Q: What does r2SCAN+rVV10 give for the 8-cation-layer unsupported (100) slab of anatase TiO2 (space group I41/amd) (pristine surfaces, ε_biaxial = +2%) (remark: not checked against measurements; the k-mesh can miss a band edge)?
A: The EA (bulk band edge, mean of both faces) is 4.84 eV.

Task: estimate the r2SCAN+rVV10 result for a free-standing (010) film of 4 cation layers cut from polar orthorhombic (Pca21) HfO2 (polar axis c, with 2 × (O replaced by 2 F) on each face per 26 Å² cell) (remark: not checked against measurements; it may have no barrier to the lower form; only metastable; the k-mesh can miss a band edge).
Answer: electron affinity (EA) from the bulk conduction band minimum, higher-vacuum-level face 5.09 eV and electron affinity E_vac − E_C (bulk E_C, lower of the two faces' vacuum levels) 2.78 eV

Q: What does r2SCAN+rVV10 give for an unsupported (010) nanosheet comprising 6 cationic layers of orthorhombic Pca21-Hf0.5Zr0.5O2 (polar direction c, Hf/Zr/Hf/Zr plane sequence, each surface loses 2 O per 27 Å² cell and gains 2 F per O lost) (remark: not checked against measurements; it may have no barrier to the lower form; only metastable; the k-mesh can miss a band edge)?
A: The EA (bulk band edge, mean of both faces) is 3.19 eV.

Q: What does one-shot HSE06 on r2SCAN+rVV10 orbitals and geometries give for a free-standing (010) film of 6 cation layers cut from polar orthorhombic (Pca21) ZrO2 (polar axis c, 2×1 cell, bare) (remark: not checked against measurements; the k-mesh can miss a band edge)?
A: The EA (bulk band edge, mean of both faces) is 3.42 eV.

Q: What does one-shot HSE06 on r2SCAN+rVV10 orbitals and geometries give for a free-standing (10-10) film of 6 cation layers cut from wurtzite (P63mc) ZnO (at +2% biaxial strain, bare) (remark: not checked against measurements; the k-mesh can miss a band edge)?
A: The EA (bulk band edge, mean of both faces) is 4.72 eV.

Q: What does one-shot HSE06 on r2SCAN+rVV10 orbitals and geometries give for a free-standing (101) film of 6 cation layers cut from rutile (P42/mnm) SnO2 (with 1 HF taken up on each face per 27 Å² cell) (remark: not checked against measurements; sensitive to the arrangement of H; a one-shot gap may be too wide; the k-mesh can miss a band edge)?
A: The EA (bulk band edge, mean of both faces) is 6.41 eV.

Q: What does HSE06 on r2SCAN+rVV10 geometries give for a free-standing (0001) film of 9 cation layers cut from layered hexagonal (P63/mmc) AlN (indexed on a 3.3 × 3.3 × 4.1 Å cell, bare) (remark: not checked against measurements; the k-mesh can miss a band edge)?
A: The EA (bulk band edge, mean of both faces) is 0.68 eV.

Q: What does r2SCAN+rVV10 give for a free-standing (10-10) film of 6 cation layers cut from wurtzite (P63mc) GaN (2×1 cell, with 2 H2O taken up on each face per 33 Å² cell) (remark: not checked against measurements; sensitive to the arrangement of H; the k-mesh can miss a band edge)?
A: The EA (bulk band edge, mean of both faces) is 4.15 eV.